Calculated properties

LaFeZn2 (P4/mmm) / DFT-PBEsol (remark: not the ground state; doubtful) / density of states within about 0.2 eV of the Fermi level 1.180 states/eV per atom
ordered Hf0.5Zr0.5GeO4 (I-4m2, No. 119) / DFT-PBE (remark: without LO-TO splitting) / highest zone-center phonon 853 cm-1